Formula, Space group, Case, expt., Method, Remark, Result
IrPdGe, "P4/nmm, no. 129", "Si_Ge defect, 1/8 substitution", -, DFT-PBEsol, -, ΔE_sub -0.92 eV
rhombohedral sodium metaniobate, "R3c, no. 161", "(11-20) facet, thickness t = 11.0 Å", -, DFT-PBEsol, -, surface energy γ 0.94 J/m²
NiAs-type chromium monoselenide, -, "(10-10) facet, thickness t = 13.1 Å", -, DFT-PBE, not the ground state, calculated electronic band gap 0.00 eV
In2AlP2As, "P3m1, no. 156", "(11-20) facet, thickness t = 4.1 Å", -, HSEsol, -, calculated min. direct gap 2.685 eV
ordered Cs0.5Rb0.5CdBr3, "Fm-3m, no. 225", -, -, AM05, -, formation energy from the elements -1.35 eV per atom
ordered Hf0.5Zr0.5O2, "P2_1/m, no. 11", "(010) facet, thickness t = 7.2 Å", -, HSE06@PBE, -, calculated electronic band gap 5.52 eV
O3-type NaCrS2, R-3m, -, "ordered moment 2.48 μB (for Cr, powder neutron diffraction)", r²SCAN+rVV10, -, max. atomic spin moment m_s 2.815 Bohr magnetons
aluminum trichloride, "C2/m, no. 12", "atomically thin sheet, 2L", -, r²SCAN+rVV10, -, ionization potential (IP) 8.20 eV